Simulation summary

## Cl<sub>2</sub>H<sub>4</sub>LuS<sub>4</sub>Y [No. 6]
r²SCAN+rVV10 results
remark: doubtful
harmonic mean of the directional hole effective masses: 0.876 m_e

## Li<sub>2</sub>NaP<sub>2</sub>Y [No. 164]
LDA results
remark: doubtful: the gap is so narrow that the bands may be inverted
harmonic mean of the directional hole effective masses: 0.280 m_e

## MgCd3As8 [C222]
r2SCAN results
harmonic mean of the directional hole effective masses: 0.232 m_e
Hill shear modulus: 21.60 GPa
modulus of elasticity (Hill average): 55.79 GPa
frequency of the highest optical mode at Γ in the computed cell: 280.2 cm-1
CdAs<sub>2</sub>–MgAs<sub>2</sub> mixing energy (I4122 endmembers as reference): 1.124 meV atom⁻¹
ν<sub>VRH</sub>: 0.291

## ordered MgPb<sub>2</sub>S<sub>1.5</sub>Se<sub>1.5</sub> [No. 8]
r2SCAN results
harmonic mean of the directional hole effective masses: 0.388 m_e

## Cd<sub>2</sub>MgS<sub>2</sub>Se<sub>4</sub>Zn<sub>3</sub> [No. 1]
r2SCAN results
harmonic mean of the directional hole effective masses: 0.401 m_e
frequency of the highest optical mode at Γ in the computed cell: 348.9 cm-1
CdZn<sub>2</sub>SSe<sub>2</sub>–CdMg<sub>2</sub>SSe<sub>2</sub> mixing energy (Imm2 endmembers as reference): 4.722 meV atom⁻¹

## GaVO<sub>4</sub> (gallium vanadate) [No. 227]
r²SCAN+D3(BJ)-ATM results
harmonic mean of the directional hole effective masses: 1.873 m_e

## Al<sub>2</sub>Se<sub>5</sub> [No. 87]
PBEsol results
remark: doubtful
harmonic mean of the directional hole effective masses: 0.692 m_e

## O<sub>8</sub>SbV<sub>2</sub>Y [No. 3]
PBEsol results
remark: doubtful
harmonic mean of the directional hole effective masses: 1.870 m_e

## Ag<sub>2</sub>BaSe<sub>4</sub>Si [No. 23]
r2SCAN results
harmonic mean of the directional hole effective masses: 0.370 m_e

## AgCs<sub>4</sub>Cu<sub>3</sub>Po<sub>4</sub> [No. 121]
r2SCAN results
remark: doubtful
harmonic mean of the directional hole effective masses: 0.487 m_e

## ordered Sn<sub>0.5</sub>Si<sub>0.5</sub>Se<sub>2</sub> [No. 82]
r2SCAN results
remark: doubtful
harmonic mean of the directional hole effective masses: 0.711 m_e

## CsNa<sub>2</sub>S<sub>4</sub>Sb [No. 121]
r2SCAN results
remark: doubtful
harmonic mean of the directional hole effective masses: 2.129 m_e

## CaS<sub>4</sub>W [No. 88]
r2SCAN results
harmonic mean of the directional hole effective masses: 1.315 m_e
frequency of the highest optical mode at Γ in the computed cell: 478.5 cm-1

## CsTlK2I4 [P2/m]
LDA results
remark: doubtful
harmonic mean of the directional hole effective masses: 1.623 m_e

## RbNaS [P-6m2]
PBEsol results
harmonic mean of the directional hole effective masses: 0.777 m_e
Hill shear modulus: 9.56 GPa
modulus of elasticity (Hill average): 24.91 GPa
c<sub>11</sub>: 47.50 GPa
c<sub>12</sub>: 27.56 GPa

## ordered Sc<sub>0.4</sub>Ga<sub>0.2</sub>Al<sub>0.4</sub>N [No. 119]
r2SCAN results
harmonic mean of the directional hole effective masses: 1.286 m_e